Simulation summary

* amorphous SiO2 with 4.1 Si-CH3 per nm², etch step (*O)2Si(CH3)2 + HF(g) + NH3(g) → (*O)SiF(CH3)2 + *OH + NH3(g) (HF breaking the Si-O back bond, with NH3 as the proton's relay), at the Si that starts bonded to O at 1.64, O at 1.65, C at 1.84 and C at 1.85 Å, whose 1.64 Å bond breaks, 1.45 nm² cell: transition-state theory on RPBE//r2SCAN+rVV10 (remark: r2SCAN+rVV10 missed its lab check on barriers; may include the release of crowding strain; one patch of a glass that a learned potential made; one site of one small amorphous model) common logarithm of the rate coefficient in s⁻¹ for crossing the barrier from the adsorbed state at 25 °C -10.6, common logarithm of the rate coefficient in s⁻¹ for crossing the barrier from the adsorbed state at 250 °C -1.4, common logarithm of the rate coefficient in s⁻¹ for crossing the barrier from the adsorbed state at 600 °C 3.4
* Si(001)-2×1 topped by a layer of Ge and otherwise clean, reaction AsH* → As* + H* (decomposition of an adsorbed fragment; the group's H moves to a surface Ge atom that is two bonds from its site) bridging the two atoms of one dimer (Ge and Ge), calculated in a cell of 2.36 square nanometers: transition-state theory on HSE06-D3(BJ)//r2SCAN+rVV10 (remark: r2SCAN+rVV10 missed its lab check on barriers; the path was followed in a higher electronic state) log10 of the first-order rate constant for barrier crossing in 1/s at 400 °C 4.9, log10 of the first-order rate constant for barrier crossing in 1/s at 600 °C 6.8, log10 of the first-order rate constant for barrier crossing in 1/s at 800 °C 8.0, log10 of the first-order rate constant for barrier crossing in 1/s at 1000 °C 8.8
* (2×1) Ge(100) with H on every dimer atom, one each, etch step I(g) → I (on its neighbour Ge), with the surface's Ge-Ge (the named bond) parted, and Ge-H formed (the first reaction of I• near the Ge-Ge dimer bond of (*Ge)2(*GeH)GeI), simulation cell with a 1.28 nm² cross-section parallel to the surface: transition-state theory on rev-vdW-DF2//r2SCAN+rVV10 (remark: r2SCAN+rVV10 missed its lab check on barriers; a barrierless path may exist; another bond may react more easily; semilocal DFT tends to lower or remove radicals' barriers) log10 of the unimolecular rate constant in s⁻¹ at 25 °C, adsorbed state to transition state 9.1, log10 of the unimolecular rate constant in s⁻¹ at 250 °C, adsorbed state to transition state 10.6, log10 of the unimolecular rate constant in s⁻¹ at 600 °C, adsorbed state to transition state 11.3
* hydroxylated monoclinic HfO2(001), with 7.6 bridging OH per nm², reaction O-H* + O-Sn(NMe2)3* → (O)2Sn(NMe2)2* + HNMe2 (later ligand exchange; following O-H* + Sn(NMe2)4 → O-Sn(NMe2)3* + HNMe2; the grafted Sn is bonded to two O and one OH of the surface), 1.06 nm² cell: transition-state theory on r2SCAN+rVV10 (remark: this method missed its lab check on barriers; the products lie above the transition state) log10 of the first-order rate constant for barrier crossing in 1/s at 100 °C 8.0, log10 of the first-order rate constant for barrier crossing in 1/s at 200 °C 9.0, log10 of the first-order rate constant for barrier crossing in 1/s at 300 °C 9.6, log10 of the first-order rate constant for barrier crossing in 1/s at 400 °C 10.1
* β-Si3N4(0001) (NH2: 6.0/nm², NH: 6.0/nm²), reaction N-InMe2* + N2H4 → N-InMe(NHNH2)* + CH4 (co-reactant's ligand exchange; following N-H* + InMe3 → N-InMe2* + CH4; the grafted In is bonded to one N and two NH2 of the surface), calculated in a cell of 1.50 square nanometers: transition-state theory on r2SCAN+rVV10 (remark: this method missed its lab check on barriers; other bonds change too) common logarithm of the rate coefficient in s⁻¹ for reaction from the adsorbed state at T = 100 °C -6.0, common logarithm of the rate coefficient in s⁻¹ for reaction from the adsorbed state at T = 200 °C -2.3, common logarithm of the rate coefficient in s⁻¹ for reaction from the adsorbed state at T = 300 °C 0.1, common logarithm of the rate coefficient in s⁻¹ for reaction from the adsorbed state at T = 400 °C 1.9
* otherwise clean Si (001)-2×1 surface with +1.5% in-plane lattice strain, reaction SiH2Cl* → SiH2* + Cl* (decomposition of an adsorbed fragment; the group's Cl moves to a surface Si atom that is three or more bonds from its site, and its Si atom bonds to a surface Si atom that is two bonds from its site) at the two atoms of one dimer (Si-SiH2Cl and Si-Cl), cell cross-section 2.44 nm² parallel to the surface: transition-state theory on RPBE//r2SCAN+rVV10 (remark: r2SCAN+rVV10 missed its lab check on barriers; a state with two lone dangling bonds may have a lower, spin-polarized form; the reference surface relaxed to a lower form) log k (base 10, s⁻¹), 400 °C 6.3, log k (base 10, s⁻¹), 600 °C 7.6, log k (base 10, s⁻¹), 800 °C 8.4, log k (base 10, s⁻¹), 1000 °C 9.0
* otherwise clean 2×2 reconstruction of the GaAs(111)A face, reaction Cl* + H* → HCl(g) (recombinative desorption) at two bonded surface atoms (Ga-Cl and As-H), cell cross-section 1.66 nm² parallel to the surface: transition-state theory on r2SCAN+rVV10 (remark: this method missed its lab check on barriers) log k (base 10, s⁻¹), 400 °C 5.2, log k (base 10, s⁻¹), 550 °C 6.6, log k (base 10, s⁻¹), 700 °C 7.6
* bare Al(111), reaction BH3 → BH2* + H* (dissociative adsorption), 1.10 nm² cell: transition-state theory on r2SCAN+rVV10 (remark: this method missed its lab check on barriers) log10 of the rate coefficient in s⁻¹ for crossing the barrier out of the adsorbed state at 100 °C -2.4, log10 of the rate coefficient in s⁻¹ for crossing the barrier out of the adsorbed state at 200 °C 1.0, log10 of the rate coefficient in s⁻¹ for crossing the barrier out of the adsorbed state at 300 °C 3.2, log10 of the rate coefficient in s⁻¹ for crossing the barrier out of the adsorbed state at 400 °C 4.7
* clean Cu(111), reaction F* + BF2* → BF3 (ligand's removal by a reducing agent's fragment; following BF3 → BF2* + F*; the grafted B is bonded to two Cu of the surface), cell cross-section 0.88 nm² parallel to the surface: transition-state theory on RPBE//r2SCAN+rVV10 (remark: not checked against measurements) log k (base 10, s⁻¹), 100 °C 9.4, log k (base 10, s⁻¹), 200 °C 10.1, log k (base 10, s⁻¹), 300 °C 10.5, log k (base 10, s⁻¹), 400 °C 10.8
* hydroxylated (0001) slab of hexagonal La2O3 bearing 10.0 OH per square nanometer of surface, reaction O-Ta(NtBu)(NEt2)2* + H2O → O-Ta(NtBu)(NEt2)(OH)* + HNEt2 (co-reactant's ligand exchange; following O-H* + Ta(NtBu)(NEt2)3 → O-Ta(NtBu)(NEt2)2* + HNEt2; the grafted Ta is bonded to one O and one OH of the surface), cell cross-section 1.20 nm² parallel to the surface: transition-state theory on rev-vdW-DF2//r2SCAN+rVV10 (remark: r2SCAN+rVV10 missed its lab check on barriers; the barrier may be largely the molecule's release from another site; the products lie above the transition state) log10 of the rate coefficient in s⁻¹ for crossing the barrier out of the adsorbed state at 100 °C 10.5, log10 of the rate coefficient in s⁻¹ for crossing the barrier out of the adsorbed state at 200 °C 11.0, log10 of the rate coefficient in s⁻¹ for crossing the barrier out of the adsorbed state at 300 °C 11.4, log10 of the rate coefficient in s⁻¹ for crossing the barrier out of the adsorbed state at 400 °C 11.6
* otherwise bare AlN(10-10), reaction H2O(g) + H* → OH* + H2(g) (exchange with a surface group; the molecule's H atom bonds to the surface group's H atom, and the rest of the molecule stays on the surface) at a surface Al atom, cell cross-section 1.23 nm² parallel to the surface: transition-state theory on rev-vdW-DF2//r2SCAN+rVV10 (remark: not checked against measurements) log10 of the rate coefficient in s⁻¹ for crossing the barrier out of the adsorbed state at 1100 °C 11.9, log10 of the rate coefficient in s⁻¹ for crossing the barrier out of the adsorbed state at 1350 °C 12.2, log10 of the rate coefficient in s⁻¹ for crossing the barrier out of the adsorbed state at 1600 °C 12.4
* otherwise bare GaN(11-20), reaction N2H4(g) + C2H5* → N2H3* + C2H6(g) (exchange with a surface group; the molecule's H atom bonds to the surface group's C atom, and the rest of the molecule stays on the surface) at a surface Ga atom, with an H-terminated N neighbour, 1.14 nm² supercell: transition-state theory on r2SCAN+rVV10 (remark: not checked against measurements) log10 of the rate coefficient in s⁻¹ for crossing the barrier out of the adsorbed state at 700 °C 5.2, log10 of the rate coefficient in s⁻¹ for crossing the barrier out of the adsorbed state at 900 °C 6.6, log10 of the rate coefficient in s⁻¹ for crossing the barrier out of the adsorbed state at 1100 °C 7.6
* (110) RuAl with 6.0 Cl nm⁻² on its terrace, etch step *RuCl3 + *Cl → RuCl4(g) (the Ru is an adatom, and takes Cl from the terrace), simulation cell with a 1.00 nm² cross-section parallel to the surface: transition-state theory on r2SCAN+rVV10 (remark: not checked against measurements; r2SCAN+rVV10's magnetism here may be an artefact; the products lie above the transition state; the saddle may be that of another motion) base-10 logarithm of the rate constant over the barrier, in s⁻¹, at 25 °C 10.6, base-10 logarithm of the rate constant over the barrier, in s⁻¹, at 250 °C 11.3, base-10 logarithm of the rate constant over the barrier, in s⁻¹, at 600 °C 11.7
* clean (110) surface of AlAs, reaction Te (adatom) + As (top layer) → Te (top layer) + As (adatom) (an adatom's exchange into the top layer), cell cross-section 1.36 nm² parallel to the surface: transition-state theory on ωB97M-V//r2SCAN+rVV10 (remark: not checked against measurements) log k (base 10, s⁻¹), 400 °C 7.4, log k (base 10, s⁻¹), 550 °C 8.3, log k (base 10, s⁻¹), 700 °C 9.0
* otherwise clean GaSb(110), reaction PH2* + H* → PH* + H2(g) (elimination from an adsorbed fragment; the group's H leaves with the other site's H) at two bonded surface atoms (Ga-PH2 and Sb-H), 1.58 nm² cell: transition-state theory on rev-vdW-DF2//r2SCAN+rVV10 (remark: not checked against measurements; a higher saddle may lie on the way) log k (base 10, s⁻¹), 400 °C 5.6, log k (base 10, s⁻¹), 550 °C 7.1, log k (base 10, s⁻¹), 700 °C 8.2
* amorphous Si2N2O with 1.7 NH2, 3.4 OH and 3.4 NH per nm², etch step (*N)(*O)2Si(NH2) + HCl(g) → (*O)2SiCl(NH2) + *NH (HCl breaking the Si-N back bond), at the Si that starts bonded to O at 1.63, O at 1.64, N at 1.71 and N at 1.72 Å, whose 1.72 Å bond breaks, 1.18 nm² cell: transition-state theory on r2SCAN+rVV10 (remark: this method missed its lab check on barriers; a proton is already shared or passed in the adsorbed state; its edge-sharing tetrahedra may be unusually reactive; one patch of a glass that a learned potential made; one site of one small amorphous model; the surface is metastable, as it has a lower form) common logarithm of the rate coefficient in s⁻¹ for crossing the barrier from the adsorbed state at 25 °C -8.5, common logarithm of the rate coefficient in s⁻¹ for crossing the barrier from the adsorbed state at 250 °C 0.7, common logarithm of the rate coefficient in s⁻¹ for crossing the barrier from the adsorbed state at 600 °C 5.7
* otherwise bare GaAs(110), reaction CH3* + H* → CH4(g) (recombinative desorption) at two bonded surface atoms (Ga-CH3 and P-H), cell cross-section 1.35 nm² parallel to the surface: transition-state theory on r2SCAN+rVV10 (remark: this method missed its lab check on barriers; a higher saddle may lie on the way) log k (base 10, s⁻¹), 400 °C -0.2, log k (base 10, s⁻¹), 550 °C 2.3, log k (base 10, s⁻¹), 700 °C 4.0
* 4H-SiC(0001), with one OH on each top Si atom, reaction O-H* + InMe3 → O-InMe2* + CH4 (first ligand exchange), calculated in a cell of 0.98 square nanometers: transition-state theory on r2SCAN+rVV10 (remark: this method missed its lab check on barriers; on the hexagonally stacked one of this polytype's two terraces) common logarithm of the rate coefficient in s⁻¹ for reaction from the adsorbed state at T = 300 °C 8.7, common logarithm of the rate coefficient in s⁻¹ for reaction from the adsorbed state at T = 400 °C 9.2
* bare Ta(110), reaction OH* → O* + H* (ligand's decomposition on a metal; following H2O → OH* + H), 1.23 nm² cell: transition-state theory on r2SCAN+rVV10 (remark: not checked against measurements) log k (base 10, s⁻¹), 100 °C 5.1, log k (base 10, s⁻¹), 200 °C 6.8, log k (base 10, s⁻¹), 300 °C 8.0, log k (base 10, s⁻¹), 400 °C 8.7
* clean Re(0001), reaction W(CO)6 → W(CO)5* + CO* (dissociative adsorption), cell cross-section 1.05 nm² parallel to the surface: transition-state theory on rev-vdW-DF2//r2SCAN+rVV10 (remark: r2SCAN+rVV10 missed its lab check on barriers; a barrierless path may exist; a higher saddle may lie on the way; a lower path may exist; the saddle may be that of another motion) log10 of the rate coefficient in s⁻¹ for crossing the barrier out of the adsorbed state at 100 °C 8.9, log10 of the rate coefficient in s⁻¹ for crossing the barrier out of the adsorbed state at 200 °C 9.6, log10 of the rate coefficient in s⁻¹ for crossing the barrier out of the adsorbed state at 300 °C 10.0, log10 of the rate coefficient in s⁻¹ for crossing the barrier out of the adsorbed state at 400 °C 10.3
* otherwise clean AlAs(110) surface, reaction H* + H* → H2(g) (recombinative desorption) at two bonded surface atoms (Al-H and As-H), calculated in a cell of 1.36 square nanometers: transition-state theory on r2SCAN+rVV10 (remark: this method missed its lab check on barriers; a higher saddle may lie on the way) log10 of the first-order rate constant for barrier crossing in 1/s at 400 °C 4.8, log10 of the first-order rate constant for barrier crossing in 1/s at 550 °C 6.3, log10 of the first-order rate constant for barrier crossing in 1/s at 700 °C 7.4
* hydroxylated β-Ga2O3(010), with 5.8 terminal OH and 5.8 bridging OH per nm², reaction O-H* + O-Ga(NMe2)2* → (O)2Ga(NMe2)* + HNMe2 (later ligand exchange; following O-H* + Ga(NMe2)3 → O-Ga(NMe2)2* + HNMe2; the grafted Ga is bonded to one O and one OH of the surface), 1.37 nm² cell: transition-state theory on ωB97M-V//r2SCAN+rVV10 (remark: r2SCAN+rVV10 missed its lab check on barriers; other bonds change too; the products lie above the transition state) log10 k_int (k_int in s⁻¹, from an intermediate) at 100 °C 7.8, log10 k_int (k_int in s⁻¹, from an intermediate) at 200 °C 8.9, log10 k_int (k_int in s⁻¹, from an intermediate) at 300 °C 9.6, log10 k_int (k_int in s⁻¹, from an intermediate) at 400 °C 10.1
* Ge(111) surface with H termination, reaction H* + H* → H2(g) (recombinative desorption) at two neighbouring top atoms (Ge-H and Sn-H), cell cross-section 1.25 nm² parallel to the surface: transition-state theory on RPBE//r2SCAN+rVV10 (remark: r2SCAN+rVV10 missed its lab check on barriers) log k (base 10, s⁻¹), 300 °C 2.9, log k (base 10, s⁻¹), 400 °C 4.4, log k (base 10, s⁻¹), 500 °C 5.5
* hydroxylated α-Al2O3(0001) surface with 15.3 nm⁻² of bridging OH, reaction O-SiH2(NEt2)* + H2O → O-SiH2(OH)* + HNEt2 (co-reactant's ligand exchange; following O-H* + SiH2(NEt2)2 → O-SiH2(NEt2)* + HNEt2; the grafted Si is bonded to one O of the surface), calculated in a cell of 1.37 square nanometers: transition-state theory on rev-vdW-DF2//r2SCAN+rVV10 (remark: r2SCAN+rVV10 missed its lab check on barriers; a higher saddle may lie on the way) common logarithm of the rate coefficient in s⁻¹ for reaction from the adsorbed state at T = 300 °C -2.8, common logarithm of the rate coefficient in s⁻¹ for reaction from the adsorbed state at T = 400 °C -0.6